Simulation summary

- Mo impurity at the Sigma 3 (112) symmetric tilt boundary about [1-10] in bcc W, one solute atom per 0.74 nm²: r2SCAN (remark: not checked against measurements) solute energy at the most stable free-surface site on either side of the fracture, relative to substitutional solution in bulk W (negative = segregates) -0.35 eV